Calculated properties

Formula	Case	Functional	Remark	Gibbs energy of the third transition state relative to the separated reactants (H transfer, 25 °C) [kJ/mol]
the aqueous cleavage of the Si-N bond of Si(NH2)2(OH)-NHSiH3 (a cluster model of silicon nitride) by water	2 further explicit waters, in pure water, associative path	PBE0-D3(BJ)/SMD//B3LYP-D4	this method missed its lab check; in ωB97M-V/SMD it lies below a neighboring minimum, so is no barrier from that side	25.7